Simulation summary

corundum (alumina), F substituting for O (F_O), 1×10²⁰ cm⁻³ defects in the -1 charge state, F displaced on relaxation into an interstitial–vacancy-like pair, without phonon–carrier scattering by r²SCAN + T-matrix and Boltzmann transport (remark: this method missed its lab check on dopants that give free carriers; the defect's scattering is probably a little low) → mean phonon-defect scattering rate τ⁻¹ at a frequency of 2 THz 12 ns⁻¹, mean phonon-defect scattering rate τ⁻¹ at a frequency of 3 THz 300 ns⁻¹, mean phonon-defect scattering rate τ⁻¹ at a frequency of 4 THz 120 ns⁻¹, mean phonon-defect scattering rate τ⁻¹ at a frequency of 6 THz 170 ns⁻¹, mean phonon-defect scattering rate τ⁻¹ at a frequency of 8 THz 140 ns⁻¹, mean phonon-defect scattering rate τ⁻¹ at a frequency of 12 THz 170 ns⁻¹
ZnInGaO4 (indium gallium zinc oxide) (No. 160), B substituting for In (B_In), ordered structural model, 1×10²⁰ neutral defects per cm³, boron displaced from the lattice site on relaxation, like an interstitial with an adjacent vacancy by PBEsol (partly with r²SCAN force constants) + T-matrix and Boltzmann transport (remark: the same calculation in r2SCAN missed its lab check; the real, disordered material conducts heat much less well) → mean phonon-defect scattering rate τ⁻¹ at a frequency of 0.5 THz 0.15 ns⁻¹, mean phonon-defect scattering rate τ⁻¹ at a frequency of 1 THz 2.3 ns⁻¹, mean phonon-defect scattering rate τ⁻¹ at a frequency of 1.5 THz 13 ns⁻¹, mean phonon-defect scattering rate τ⁻¹ at a frequency of 2 THz 38 ns⁻¹, mean phonon-defect scattering rate τ⁻¹ at a frequency of 3 THz 100 ns⁻¹, mean phonon-defect scattering rate τ⁻¹ at a frequency of 4 THz 120 ns⁻¹
zinc blende GeSi, Zn substituting for Si (Zn_Si), ordered cell, defect charge -2, defect density 1e20 cm⁻³, scattering by free carriers not included by r²SCAN + T-matrix and Boltzmann transport (remark: this method missed its lab check on dopants that give free carriers; the real, disordered material conducts heat much less well) → mean phonon-defect scattering rate τ⁻¹ at a frequency of 0.5 THz 0.011 ns⁻¹, mean phonon-defect scattering rate τ⁻¹ at a frequency of 1 THz 0.20 ns⁻¹, mean phonon-defect scattering rate τ⁻¹ at a frequency of 1.5 THz 1.6 ns⁻¹, mean phonon-defect scattering rate τ⁻¹ at a frequency of 2 THz 17 ns⁻¹, mean phonon-defect scattering rate τ⁻¹ at a frequency of 3 THz 91 ns⁻¹, mean phonon-defect scattering rate τ⁻¹ at a frequency of 4 THz 55 ns⁻¹
β-silicon carbide, Ag substituting for C (Ag_C), [defect] = 1×10²⁰ cm⁻³, q = +3, ignoring scattering from mobile carriers by PBEsol (partly with r²SCAN force constants) + T-matrix and Boltzmann transport (remark: the same calculation in r2SCAN missed its lab check on dopants that give free carriers; the defect's scattering is probably a little low; from a small supercell, whose images affect the defect strongly) → mean phonon-defect scattering rate τ⁻¹ at a frequency of 2 THz 570 ns⁻¹, mean phonon-defect scattering rate τ⁻¹ at a frequency of 3 THz 10 ns⁻¹, mean phonon-defect scattering rate τ⁻¹ at a frequency of 4 THz 12 ns⁻¹, mean phonon-defect scattering rate τ⁻¹ at a frequency of 6 THz 40 ns⁻¹, mean phonon-defect scattering rate τ⁻¹ at a frequency of 8 THz 130 ns⁻¹, mean phonon-defect scattering rate τ⁻¹ at a frequency of 12 THz 150 ns⁻¹
MgO (magnesium oxide), P interstitial defect (P_i), [defect] = 1×10²⁰ cm⁻³, q = +3, ignoring scattering from mobile carriers by PBEsol (partly with r²SCAN force constants) + T-matrix and Boltzmann transport (remark: the same calculation in r2SCAN missed its lab check on dopants that give free carriers; the defect's scattering is probably a little low) → mean phonon-defect scattering rate τ⁻¹ at a frequency of 2 THz 21 ns⁻¹, mean phonon-defect scattering rate τ⁻¹ at a frequency of 3 THz 110 ns⁻¹, mean phonon-defect scattering rate τ⁻¹ at a frequency of 4 THz 290 ns⁻¹, mean phonon-defect scattering rate τ⁻¹ at a frequency of 6 THz 420 ns⁻¹, mean phonon-defect scattering rate τ⁻¹ at a frequency of 8 THz 300 ns⁻¹, mean phonon-defect scattering rate τ⁻¹ at a frequency of 12 THz 350 ns⁻¹
AlN (aluminum nitride), Sn substituting for Al (Sn_Al), [defect] = 1×10²⁰ cm⁻³, q = -1, ignoring scattering from mobile carriers by HSE06 (partly with r²SCAN force constants) + T-matrix and Boltzmann transport (remark: the same calculation in r2SCAN missed its lab check on dopants that give free carriers; the defect's scattering is probably a little low) → mean phonon-defect scattering rate τ⁻¹ at a frequency of 2 THz 47 ns⁻¹, mean phonon-defect scattering rate τ⁻¹ at a frequency of 3 THz 110 ns⁻¹, mean phonon-defect scattering rate τ⁻¹ at a frequency of 4 THz 190 ns⁻¹, mean phonon-defect scattering rate τ⁻¹ at a frequency of 6 THz 120 ns⁻¹, mean phonon-defect scattering rate τ⁻¹ at a frequency of 8 THz 130 ns⁻¹, mean phonon-defect scattering rate τ⁻¹ at a frequency of 12 THz 150 ns⁻¹
α-gallium oxide (No. 167), Ge substituting for Ga (Ge_Ga), [defect] = 1×10²⁰ cm⁻³, q = +1, ignoring scattering from mobile carriers by r²SCAN + T-matrix and Boltzmann transport (remark: this method missed its lab check on dopants that give free carriers; the defect's scattering is probably a little low) → mean phonon-defect scattering rate τ⁻¹ at a frequency of 1.5 THz 0.066 ns⁻¹, mean phonon-defect scattering rate τ⁻¹ at a frequency of 2 THz 0.31 ns⁻¹, mean phonon-defect scattering rate τ⁻¹ at a frequency of 3 THz 3.6 ns⁻¹, mean phonon-defect scattering rate τ⁻¹ at a frequency of 4 THz 22 ns⁻¹, mean phonon-defect scattering rate τ⁻¹ at a frequency of 6 THz 13 ns⁻¹, mean phonon-defect scattering rate τ⁻¹ at a frequency of 8 THz 35 ns⁻¹
cubic boron nitride, H interstitial defect (H_i), charge 0, 1 unpaired e⁻, defect conc. 1E20/cm³ by HSE06 (partly with r²SCAN force constants) + T-matrix and Boltzmann transport (remark: the same calculation in r2SCAN missed its lab check; leaves out scattering by the defect's spin or reorientation; from a small supercell, whose images affect the defect strongly) → mean phonon-defect scattering rate τ⁻¹ at a frequency of 3 THz 0.045 ns⁻¹, mean phonon-defect scattering rate τ⁻¹ at a frequency of 4 THz 0.16 ns⁻¹, mean phonon-defect scattering rate τ⁻¹ at a frequency of 6 THz 1.0 ns⁻¹, mean phonon-defect scattering rate τ⁻¹ at a frequency of 8 THz 4.7 ns⁻¹, mean phonon-defect scattering rate τ⁻¹ at a frequency of 12 THz 92 ns⁻¹, mean phonon-defect scattering rate τ⁻¹ at a frequency of 16 THz 83 ns⁻¹